First-principles data

compound  space group  system  theory  remark  result
Ti7Co6(10-11) slab  R-3m, rhombohedral  4.2 Å film  PBEsol  -  surface energy γ 2.78 J/m2
InAg  Pmma  -  LDA  -  DOS near EF (about ±0.4 eV) 0.273 states/eV per atom; ΔE_mix vs. P63/mmc Ag and P63/mmc In -21.81 meV per atom
Zr4TiO5  C2/m  -  MACE-MPA-0 (machine-learned potential)  -  K0 160 GPa
InGaAl2N4  I-4  Hg substituting for Al (site 1 of 2), 1 in 8  r2SCAN  -  calculated widest gap in the density of states around EF 1.116 eV; calculated E_LUMO − E_HOMO 0.000 eV
YNiP2  I-4m2  (100) surface, 5.7 Å film  LDA  -  DOS near EF (about ±0.2 eV) 0.573 states/eV per atom
Ti3Rh3Pt3Cu2Pd  P-1, triclinic  -  r2SCAN  -  cell volume per atom 14.1 A^3/atom
V6WGe  Amm2  neutral Ge-on-V antisite (site 3 of 4), 32-atom cell  r2SCAN  -  DOS near EF (about ±0.4 eV) 0.924 states/eV per atom
HgPbO3  R-3  -  r2SCAN  -  cell volume per atom 14.5 A^3/atom
RbGeF2Cl  P21/m  (010) surface, 15.0 Å film  PBEsol  -  calculated smallest valence-to-conduction band gap at the same k-point 3.104 eV
In5P2AsSb2  Cm, monoclinic  point defect Si_{P}, 1 in 6  r2SCAN  doubtful  substitution energy E_sub 1.45 eV
TiCu6GeSe8  I-4m2, tetragonal  point defect V_{Se}[0] (next to 3 Cu and 1 Ti), 32-atom cell  LDA  -  DOS near EF (about ±0.4 eV) 0.430 states/eV per atom
MnCuIn2  P4/mmm, tetragonal  -  HSE06  doubtful: it relaxed to a cell whose proportions differ from the given one's by over 8%  magnetic moment 1.01 Bohr magnetons per atom